We ran r2SCAN+rVV10 on wurtzite GaN with Sr on 12.5% of the cation sites and Zr on 12.5% of the cation sites (stress-free, one quasi-random Ga36Sr6Zr6N48 cell, uniform polarization reversal through the layered hexagonal structure) and found that its volume per cation site (TS) is 25.05 Å³, its transition-state c/a ratio is 1.375 and its calculated band gap (at the transition state) is 1.27 eV.
When Pca2₁ Hf$_{0.5}$Zr$_{0.5}$O$_2$ with 3.12% Zn on cation sites, compensated by vacancies on 1.56% of O sites ((001) film at 0% biaxial strain, one quasi-random Zr16Hf15ZnO63 cell, uniform polarization reversal with the polar and spacer layers swapping roles) is calculated with r2SCAN+rVV10, the volume per cation site (TS) is 33.58 Å³ and the calculated band gap (at the transition state) is 4.28 eV.
We ran r2SCAN+rVV10 on polar orthorhombic (Pca21) Hf0.5Zr0.5O2 with Er on 6.25% of the cation sites and compensating vacancies on 1.56% of the O sites (clamped to the polar phase's (111) plane at +2% biaxial strain, in its own lowest orientation, one quasi-random Hf15Zr15Er2O63 cell) and found that its cell volume divided by the number of cation sites is 34.58 Å³ and its in-plane film stress, averaged over the two in-plane directions (tensile > 0) is 6.4 GPa.
When polar orthorhombic (Pca21) HfO2 with Ho on 18.8% of the cation sites and compensating vacancies on 4.69% of the O sites (stress-free, one quasi-random Hf26Ho6O61 cell) is calculated with r2SCAN+rVV10 (remark: the polar phase is strongly distorted), the cell volume divided by the number of cation sites is 33.96 Å³ and the mean polar displacement of the anions from their fluorite sites is 0.167 angstrom.
We ran r2SCAN+rVV10 on w-AlN:Fe with Fe at 8.33% of cation sites (stress-free, one quasi-random Al44Fe4N48 cell, uniform polarization reversal through the layered hexagonal structure) (remark: an electronic state is unsure) and found that its volume per cation site (TS) is 19.83 Å³, its transition-state c/a ratio is 1.305 and its calculated band gap (at the transition state) is 0.88 eV.
When wurtzite AlN with Ca on 8.33% of the cation sites and Hf on 8.33% of the cation sites ((0001) film at +3% biaxial strain, one quasi-random Al40Ca4Hf4N48 cell, uniform polarization reversal through the layered hexagonal structure) is calculated with r2SCAN+rVV10, the volume per cation site (TS) is 20.70 Å³, the transition-state c/a ratio is 1.331 and the calculated band gap (at the transition state) is 2.25 eV.
We ran r2SCAN+rVV10 on layered hexagonal phase of AlN containing magnesium at 16.7% and hafnium at 16.7% of the cation sites, constrained to stay flat (clamped to the wurtzite phase's (0001) plane at +2% biaxial strain, one quasi-random Al32Mg8Hf8N48 cell) and found that its cell volume divided by the number of cation sites is 20.83 Å³, its axial ratio c/a is 1.338 and its in-plane film stress, averaged over the two in-plane directions (tensile > 0) is -14.7 GPa.
We ran r2SCAN+rVV10 on polar orthorhombic (Pca21) HfO2 with Sc on 6.25% of the cation sites and compensating vacancies on 1.56% of the O sites ((001) film at 0% biaxial strain, one quasi-random Hf30Sc2O63 cell, uniform polarization reversal through the tetragonal structure) and found that its volume per cation site (TS) is 33.12 Å³ and its calculated band gap (at the transition state) is 4.52 eV.
When polar orthorhombic (Pca21) Hf0.5Zr0.5O2 with Be on 3.12% of the cation sites and compensating vacancies on 1.56% of the O sites ((111) film at 0% biaxial strain, one quasi-random Zr16Hf15BeO63 cell, uniform polarization reversal through the tetragonal structure) is calculated with r2SCAN+rVV10 (remark: the tetragonal structure is distorted), the volume per cation site (TS) is 33.51 Å³ and the calculated band gap (at the transition state) is 4.30 eV.
We ran r2SCAN+rVV10 on AlN in the sodium chloride structure with Ti occupying 8.33% of the cation positions and C occupying 8.33% of the anion positions (stress-free, one quasi-random Al44Ti4C4N44 cell) and found that its cell volume divided by the number of cation sites is 16.88 Å³.
We ran r2SCAN+rVV10 on Sr/Ta co-substituted Pca2₁ Hf$_{0.5}$Zr$_{0.5}$O$_2$ (Sr on 3.12% of cation sites, Ta on 6.25% of cation sites) (stress-free, one quasi-random Zr15Hf14Ta2SrO64 cell, lowest unconstrained path found for polarization reversal in 32 formula units) and found that its volume per cation site (TS) is 33.79 Å³ and its calculated band gap (at the transition state) is 4.42 eV.
When Ca/W co-substituted Pca2₁ Hf$_{0.5}$Zr$_{0.5}$O$_2$ (Ca on 3.12% of cation sites, W on 3.12% of cation sites) (stress-free, one quasi-random Hf15Zr15CaWO64 cell, lowest unconstrained path found for polarization reversal in 32 formula units) is calculated with r2SCAN+rVV10, the volume per cation site (TS) is 33.49 Å³ and the calculated band gap (at the transition state) is 3.24 eV.
When Pca2₁ Hf$_{0.5}$Zr$_{0.5}$O$_2$ with 3.12% Sr on cation sites, compensated by vacancies on 1.56% of O sites ((001) film at -1% biaxial strain, one quasi-random Zr16Hf15SrO63 cell, uniform polarization reversal with the polar and spacer layers swapping roles) is calculated with r2SCAN+rVV10, the volume per cation site (TS) is 33.35 Å³ and the calculated band gap (at the transition state) is 4.28 eV.
When wurtzite ZnO with Na on 16.7% of the cation sites and B on 16.7% of the cation sites (stress-free, one quasi-random Zn32Na8B8O48 cell, uniform polarization reversal through the layered hexagonal structure) is calculated with r2SCAN+rVV10, the volume per cation site (TS) is 22.51 Å³, the transition-state c/a ratio is 1.317 and the calculated band gap (at the transition state) is 1.41 eV.
When Sr/W co-substituted Pca2₁ Hf$_{0.5}$Zr$_{0.5}$O$_2$ (Sr on 3.12% of cation sites, W on 3.12% of cation sites) (stress-free, one quasi-random Hf15Zr15SrWO64 cell, uniform polarization reversal with oxygen crossing the cation planes, through Pbcm) is calculated with r2SCAN+rVV10, the volume per cation site (TS) is 33.00 Å³ and the calculated band gap (at the transition state) is 2.79 eV.
When Na and Sc co-doped wurtzite ZnO (8.33% and 8.33% of cation sites, respectively) (stress-free, one quasi-random Zn40Na4Sc4O48 cell) is calculated with r2SCAN+rVV10, the cell volume divided by the number of cation sites is 24.19 Å³, the axial ratio c/a is 1.576 and the mean u parameter is 0.3881.